Simulation summary

We ran r2SCAN meta-GGA on the (10-10) surface of ZrCoGa (space group P-62m) (7.9 Å film) and found that its density of states within about 0.2 eV of the Fermi level is 0.886 states/eV per atom.